Calculated properties

near-interface O vacancy in SiO₂/Si(110), z = 2.4 Å into a-SiO₂ (z = 0 at interface 1), bonding neighbors: 2 Si / HISS (remark: one site in one model; a metastable level in HSE06; not converged with the cell's size; the same calculation in HSE06 missed its lab check) / E_t − E_v (+2/+1), Si: 0.60 eV